DFT results

| Formula | Symmetry | Case | Method | Remark | Result |
|---|---|---|---|---|---|
| pristine (100) surface of TiN | - | reaction Mo(NtBu)2(NMe2)2 → Mo(NtBu)2(NMe2)* + NMe2* (Mo(NtBu)2(NMe2)2 = bis(tert-butylimido)bis(dimethylamido)molybdenum) at a full inhibitor layer of aniline (bound by aniline → C6H6N* + ½ H2; 4.5 per nm²), 1.78 nm² cell, gas at 10 Pa | transition-state theory on rev-vdW-DF2//r2SCAN+rVV10 | not checked against measurements; from a constrained structure, not a true saddle; with estimated vibrations | log10 of the probability of reaction per gas-surface collision at 250 °C -61.2 |
| a-Ga-Zn-O (cation ratio Ga:Zn = 2:1) | - | Ga atom (neighbours O at 1.86, 1.86, 1.89 and 1.94 Å; nearest metal Ga at 3.09 Å; 4.28 Å from the defect) at an O vacancy (charge +1; the missing O was bonded to 2 Ga and 2 Zn; nearest metals Ga at 1.8 Å, Ga at 2.0 Å, Zn at 2.5 Å, Zn at 2.5 Å and Zn at 2.8 Å) | r2SCAN | a learned potential made the glass; this form is never the stable one in HSE06 | s-orbital spin population in the atom's PAW sphere 0.021 electrons; p-orbital spin population in the atom's PAW sphere 0.012 electrons; net spin of d character in the atom's projector augmented-wave sphere 0.001 electrons |
| ZrO2 | Pca21 | Re on Zr's site | HSE06 | spin-orbit coupling matters here, and is left out; less sure for a partly filled d or f shell; the host's gap may be too narrow | transition level ε(+/0) measured from the VBM 2.96 eV; donor ionization energy (+/0) 2.56 eV; acceptor ionization energy (0/−) 4.35 eV; transition level ε(0/−) measured down from the CBM 1.18 eV; transition level ε(−/3−) measured from the VBM 4.72 eV; transition level ε(−/3−) measured down from the CBM 0.81 eV |
| Bi(SiH3)3(g) dissociating to Bi(SiH3)2(g) and SiH3(g) | - | - | CCSD(T)//ωB97X-D3(BJ) | not checked against measurements | bond dissociation energy at 0 K 2.21 eV |